Simulation summary

a-In–Ga–Zn–O with cation ratio In:Ga:Zn = 1:4:1, O atom (bonded to 2 In and 1 Ga; 3.24 Å from the defect) at an O vacancy with one H 2.0 Å away (charge -1; as H on metal; the missing O was bonded to 1 In and 2 Ga; the metals nearest to the vacant site are Ga at 1.5 Å, In at 1.6 Å, Ga at 2.3 Å, Ga at 3.3 Å and Zn at 3.6 Å) | HSE06 on r2SCAN geometries (remark: such values missed their lab check; a learned potential made the glass; metals trap two of the electrons, and in HSE06 such forms are almost never as stable as charge +1) | ¹⁷O C_Q 5.81 MHz
a-In–Ga–Zn–O with cation ratio In:Ga:Zn = 1:3:6, O atom (bonded to 1 In and 3 Zn at 1.95 to 2.16 Å), defect-free, melt-quenched sample 5 | HSE06 on r2SCAN geometries (remark: such values missed their lab check; a learned potential made the glass) | ¹⁷O C_Q 2.16 MHz
a-In–Ga–Zn–O with cation ratio In:Ga:Zn = 10:1:1, O atom (bonded to 4 In; 3.15 Å from the defect) at interstitial H (charge -1; as a hydroxyl; nearest metals In at 2.6 Å, In at 2.6 Å, In at 2.7 Å, In at 2.8 Å and In at 3.1 Å) | HSE06 on r2SCAN geometries (remark: such values missed their lab check; a learned potential made the glass; it may ionize in a larger cell; metals trap two of the electrons, and in HSE06 such forms are almost never as stable as charge +1) | ¹⁷O C_Q 3.30 MHz
amorphous In-Zn-O with In:Zn = 5:1, O atom (bonded to 2 In and 2 Zn; 3.59 Å from the defect) at an O vacancy (charge 0; the missing O was bonded to 2 In and 1 Zn; nearest metals In at 1.2 Å, In at 2.1 Å, Zn at 2.2 Å, Zn at 3.1 Å and In at 3.4 Å) | r²SCAN (remark: such values missed their lab check; a learned potential made the glass) | ¹⁷O C_Q 2.53 MHz | electric-field-gradient (EFG) asymmetry η 0.15
amorphous In-Zn-O with In:Zn = 2:1, O atom (bonded to 3 In and 1 Zn at 2.01 to 2.25 Å), defect-free, melt-quenched sample 7 | r²SCAN (remark: such values missed their lab check; a learned potential made the glass) | ¹⁷O C_Q 2.55 MHz | electric-field-gradient (EFG) asymmetry η 0.29
Ga2O3 in the amorphous phase, O atom (bonded to 3 Ga; 3.15 Å from the defect) at an O vacancy holding two H (charge 0; as two H on metals; the missing O was bonded to 3 Ga; nearest metals Ga at 1.9 Å, Ga at 2.2 Å, Ga at 2.6 Å, Ga at 2.7 Å and Ga at 2.9 Å) | r²SCAN (remark: such values missed their lab check; a learned potential made the glass) | ¹⁷O C_Q 4.89 MHz | electric-field-gradient (EFG) asymmetry η 0.60
a-In–Ga–Zn–O with cation ratio In:Ga:Zn = 1:2:1, O atom (bonded to 1 In and 3 Ga; 3.86 Å from the defect) at interstitial H (charge -1; as a hydroxyl; nearest metals Ga at 2.5 Å, Ga at 2.5 Å, Ga at 2.8 Å, In at 2.8 Å and In at 3.0 Å) | HSE06 on r2SCAN geometries (remark: such values missed their lab check; a learned potential made the glass; it may ionize in a larger cell; metals trap two of the electrons, and in HSE06 such forms are almost never as stable as charge +1; includes a lasting rearrangement of the glass; the sign means little, as η is near 1) | ¹⁷O C_Q -1.53 MHz
In2O3 in the amorphous phase, O atom (bonded to 4 In at 2.14 to 2.32 Å), defect-free, melt-quenched sample 7 | r²SCAN (remark: such values missed their lab check; a learned potential made the glass) | ¹⁷O C_Q 2.36 MHz | electric-field-gradient (EFG) asymmetry η 0.54
amorphous In-Ga-O with In:Ga = 2:1, O atom (bonded to 2 In and 1 Ga; 2.74 Å from the defect) at an O vacancy holding two H (charge 0; as two H on metals; the missing O was bonded to 1 In and 2 Ga; nearest metals Ga at 1.9 Å, Ga at 2.0 Å, In at 2.5 Å, In at 3.1 Å and In at 3.3 Å) | LAK on r2SCAN geometries (remark: such values missed their lab check; a learned potential made the glass) | ¹⁷O C_Q 4.89 MHz
a-In–Ga–Zn–O with cation ratio In:Ga:Zn = 2:1:3, O atom (bonded to 2 In and 2 Zn at 1.99 to 2.18 Å) (the higher in coupling of 2 such), defect-free, melt-quenched sample 4 | HSE06 on r2SCAN geometries (remark: such values missed their lab check; a learned potential made the glass) | ¹⁷O C_Q 3.23 MHz
a-In–Ga–Zn–O with cation ratio In:Ga:Zn = 2:3:1, O atom (bonded to 1 In, 2 Ga and 1 Zn at 1.88 to 2.32 Å), defect-free, melt-quenched sample 8 | r²SCAN (remark: such values missed their lab check; a learned potential made the glass) | ¹⁷O C_Q 2.35 MHz | electric-field-gradient (EFG) asymmetry η 0.68
amorphous In-Zn-O with In:Zn = 1:3, O atom (bonded to 4 Zn; 3.31 Å from the defect) at interstitial H (charge -1; as H on metal; nearest metals Zn at 1.6 Å, Zn at 1.7 Å, Zn at 2.7 Å, In at 2.9 Å and Zn at 3.2 Å) | LAK on r2SCAN geometries (remark: such values missed their lab check; a learned potential made the glass; usually not the lowest form at this charge; includes a lasting rearrangement of the glass) | ¹⁷O C_Q -1.51 MHz
amorphous Ga-Zn-O with Ga:Zn = 2:1, O atom (bonded to 2 Ga and 1 Zn; 2.85 Å from the defect) at an O vacancy holding one H (charge -1; as H on metal; the missing O was bonded to 3 Ga; nearest metals Ga at 1.7 Å, Ga at 1.8 Å, Ga at 2.2 Å, Zn at 2.9 Å and Ga at 3.1 Å) | r²SCAN (remark: such values missed their lab check; a learned potential made the glass; metals trap two of the electrons; the sign means little, as η is near 1) | ¹⁷O C_Q 4.28 MHz | electric-field-gradient (EFG) asymmetry η 0.92
amorphous Ga-Zn-O with Ga:Zn = 1:2, O atom (bonded to 4 Zn at 1.90 to 2.07 Å), defect-free, melt-quenched sample 6 | r²SCAN (remark: such values missed their lab check; a learned potential made the glass) | ¹⁷O C_Q 1.51 MHz | electric-field-gradient (EFG) asymmetry η 0.53
amorphous In-Ga oxide (In:Ga = 3:1), O atom (bonded to 3 In and 1 Ga at 1.89 to 2.37 Å), defect-free, quenched sample 7 | r²SCAN (remark: such values missed their lab check; a learned potential made the glass) | ¹⁷O C_Q 4.08 MHz | electric-field-gradient (EFG) asymmetry η 0.54
amorphous Ga-Zn-O with Ga:Zn = 5:1, O atom (bonded to 3 Ga; 2.76 Å from the defect) at an O vacancy (charge 0; the missing O was bonded to 3 Ga; nearest metals Ga at 1.6 Å, Ga at 1.6 Å, Ga at 2.9 Å, Zn at 3.7 Å and Ga at 3.7 Å) | r²SCAN (remark: such values missed their lab check; a learned potential made the glass) | ¹⁷O C_Q 5.42 MHz | electric-field-gradient (EFG) asymmetry η 0.18
a-In–Ga–Zn–O with cation ratio In:Ga:Zn = 3:1:1, O atom (bonded to 3 In; 2.67 Å from the defect) at an O vacancy with one H 2.9 Å away (charge -1; as H on metal; the missing O was bonded to 2 In, 1 Ga and 1 Zn; the metals nearest to the vacant site are In at 1.4 Å, Ga at 1.7 Å, In at 2.5 Å, Zn at 2.5 Å and In at 3.6 Å) | HSE06 on r2SCAN geometries (remark: such values missed their lab check; a learned potential made the glass; metals trap two of the electrons, and in HSE06 such forms are almost never as stable as charge +1) | ¹⁷O C_Q 6.20 MHz
amorphous In-Ga-O with In:Ga = 1:1, O atom (bonded to 1 In and 2 Ga; 2.84 Å from the defect) at an O vacancy holding one H (charge -1; as H on metal; the missing O was bonded to 1 In and 2 Ga; nearest metals Ga at 2.0 Å, Ga at 2.2 Å, In at 2.3 Å, In at 2.8 Å and In at 3.5 Å) | r²SCAN (remark: such values missed their lab check; a learned potential made the glass; metals trap two of the electrons, and in HSE06 such forms are almost never as stable as charge +1; includes a lasting rearrangement of the glass) | ¹⁷O C_Q 4.93 MHz | electric-field-gradient (EFG) asymmetry η 0.35
a-In–Ga–Zn–O with cation ratio In:Ga:Zn = 1:1:4, O atom (neighbours Ga at 1.84 Å (which has 4 O), Zn at 1.95 Å (4 O), Zn at 1.98 Å (5 O), Zn at 2.29 Å (4 O); 3.01 Å from the defect) at interstitial H (charge -1; as H on metal; nearest metals Zn at 1.6 Å, Zn at 1.7 Å, In at 2.9 Å, In at 2.9 Å and Zn at 3.0 Å) | r²SCAN (remark: such values missed their lab check; a learned potential made the glass; usually not the lowest form at this charge) | ¹⁷O C_Q -2.99 MHz | electric-field-gradient (EFG) asymmetry η 0.57
amorphous InGaZnO4, O atom (bonded to 1 In, 1 Ga and 1 Zn; 3.18 Å from the defect) at an O vacancy with one H 4.2 Å away (charge -1; as H on metal; the missing O was bonded to 2 In, 1 Ga and 1 Zn; the metals nearest to the vacant site are In at 1.6 Å, In at 2.0 Å, Zn at 2.2 Å, Ga at 3.3 Å and Ga at 3.4 Å) | HSE06 on r2SCAN geometries (remark: such values missed their lab check; a learned potential made the glass; metals trap two of the electrons, and in HSE06 such forms are almost never as stable as charge +1) | ¹⁷O C_Q 5.95 MHz
amorphous Ga-Zn oxide (Ga:Zn = 1:5), O atom (bonded to 4 Zn; 3.72 Å from the defect) at an O vacancy (charge 0; the missing O was bonded to 2 Ga and 1 Zn; nearest metals Ga at 1.6 Å, Ga at 1.8 Å, Zn at 2.5 Å, Zn at 3.0 Å and Zn at 3.4 Å) | HSE06 on r2SCAN geometries (remark: such values missed their lab check; a learned potential made the glass) | ¹⁷O C_Q -1.74 MHz
amorphous In-Zn-O with In:Zn = 1:5, O atom (bonded to 1 In and 3 Zn; 2.95 Å from the defect) at an O vacancy (charge +2; the missing O was bonded to 2 In and 2 Zn; nearest metals In at 2.2 Å, Zn at 2.2 Å, In at 2.4 Å, Zn at 2.5 Å and Zn at 3.2 Å) | HSE06 on r2SCAN geometries (remark: such values missed their lab check; a learned potential made the glass; the structure isn't a minimum in HSE06) | ¹⁷O C_Q -1.92 MHz
a-In–Ga–Zn–O with cation ratio In:Ga:Zn = 4:1:1, O atom (bonded to 1 In, 1 Ga and 1 Zn; 3.16 Å from the defect) at an O vacancy holding one H (charge -1; as H on metal; the missing O was bonded to 2 In, 1 Ga and 1 Zn; nearest metals In at 1.7 Å, Ga at 1.8 Å, Zn at 2.3 Å, In at 2.5 Å and Zn at 3.8 Å) | LAK on r2SCAN geometries (remark: such values missed their lab check; a learned potential made the glass; metals trap two of the electrons, and in HSE06 such forms are almost never as stable as charge +1) | ¹⁷O C_Q 5.31 MHz
amorphous In-Ga oxide (In:Ga = 1:2), O atom (bonded to 2 In and 1 Ga; to 3 In and 1 Ga without the defect; 2.45 Å from the defect) at an O vacancy holding one H (charge +1; as H on metal; the missing O was bonded to 2 In and 2 Ga; nearest metals Ga at 1.9 Å, In at 2.1 Å, In at 2.3 Å, Ga at 2.5 Å and Ga at 3.7 Å) | LAK on r2SCAN geometries (remark: such values missed their lab check; a learned potential made the glass; the structure isn't a minimum in HSE06) | ¹⁷O C_Q 3.81 MHz
amorphous In-Ga-O with In:Ga = 1:5, O atom (bonded to 1 In and 2 Ga; 2.86 Å from the defect) at an O vacancy (charge 0; the missing O was bonded to 4 Ga; nearest metals Ga at 1.5 Å, Ga at 2.0 Å, Ga at 2.3 Å, Ga at 2.4 Å and Ga at 3.3 Å) | r²SCAN (remark: such values missed their lab check; a learned potential made the glass) | ¹⁷O C_Q 6.07 MHz | electric-field-gradient (EFG) asymmetry η 0.31
amorphous In-Zn-O with In:Zn = 1:2, O atom (bonded to 2 In and 2 Zn at 1.94 to 2.17 Å), defect-free, melt-quenched sample 3 | HSE06 on r2SCAN geometries (remark: such values missed their lab check; a learned potential made the glass) | ¹⁷O C_Q -1.78 MHz
a-In–Ga–Zn–O with cation ratio In:Ga:Zn = 1:3:2, O atom (bonded to 1 In and 2 Ga; 3.54 Å from the defect) at interstitial H (charge -1; as a hydroxyl; nearest metals Ga at 2.4 Å, Zn at 2.4 Å, In at 2.7 Å, Ga at 3.0 Å and Ga at 3.0 Å) | HSE06 on r2SCAN geometries (remark: such values missed their lab check; a learned potential made the glass; metals trap two of the electrons, and in HSE06 such forms are almost never as stable as charge +1; the sign means little, as η is near 1) | ¹⁷O C_Q 4.25 MHz
amorphous Ga-Zn oxide (Ga:Zn = 1:1), O atom (bonded to 2 Ga and 1 Zn; 2.79 Å from the defect) (the lower in coupling of 2 such) at an O vacancy with one H 3.9 Å away (charge -1; as H on metal; the missing O was bonded to 3 Ga; the metals nearest to the vacant site are Ga at 1.3 Å, Ga at 1.5 Å, Zn at 1.8 Å, Zn at 3.2 Å and Zn at 3.3 Å) | r²SCAN (remark: such values missed their lab check; a learned potential made the glass; metals trap two of the electrons) | ¹⁷O C_Q 4.83 MHz | electric-field-gradient (EFG) asymmetry η 0.43
amorphous In-Ga-Zn oxide (In:Ga:Zn = 5:1:3), O atom (bonded to 2 In and 2 Ga; to 1 In and 2 Ga without the defect; 3.65 Å from the defect) at an O vacancy holding two H (charge +2; as one H on metal and a hydroxyl; the missing O was bonded to 2 In and 2 Zn; nearest metals In at 1.9 Å, Zn at 2.1 Å, Zn at 2.2 Å, In at 2.6 Å and Zn at 3.7 Å) | LAK on r2SCAN geometries (remark: such values missed their lab check; a learned potential made the glass) | ¹⁷O C_Q 4.04 MHz
a-In–Ga–Zn–O with cation ratio In:Ga:Zn = 4:2:3, O atom (bonded to 1 In and 3 Zn; 2.91 Å from the defect) at interstitial H (charge -1; as H on metal; nearest metals Zn at 1.6 Å, In at 2.0 Å, Zn at 2.7 Å, Zn at 2.8 Å and Zn at 3.1 Å) | r²SCAN (remark: such values missed their lab check; a learned potential made the glass; usually not the lowest form at this charge; includes a lasting rearrangement of the glass) | ¹⁷O C_Q 1.56 MHz | electric-field-gradient (EFG) asymmetry η 0.58
a-In–Ga–Zn–O with cation ratio In:Ga:Zn = 1:1:2, O atom (bonded to 1 In and 2 Zn; 3.44 Å from the defect) at interstitial H (charge -1; as a hydroxyl; nearest metals Ga at 2.3 Å, Ga at 2.4 Å, In at 2.8 Å, In at 2.8 Å and Zn at 2.9 Å) | LAK on r2SCAN geometries (remark: such values missed their lab check; a learned potential made the glass; it may ionize in a larger cell; metals trap two of the electrons, and in HSE06 such forms are almost never as stable as charge +1; includes a lasting rearrangement of the glass) | ¹⁷O C_Q 4.00 MHz
a-In–Ga–Zn–O with cation ratio In:Ga:Zn = 3:2:1, O atom (bonded to 2 In and 2 Ga; to 2 In and 1 Ga without the defect; 2.86 Å from the defect) at an O vacancy holding one H (charge -1; as H on metal; the missing O was bonded to 2 In, 1 Ga and 1 Zn; nearest metals Zn at 1.8 Å, Ga at 2.0 Å, In at 2.2 Å, In at 2.6 Å and In at 3.3 Å) | r²SCAN (remark: such values missed their lab check; a learned potential made the glass; it may ionize in a larger cell; metals trap two of the electrons, and in HSE06 such forms are almost never as stable as charge +1; includes a lasting rearrangement of the glass) | ¹⁷O C_Q 3.05 MHz | electric-field-gradient (EFG) asymmetry η 0.77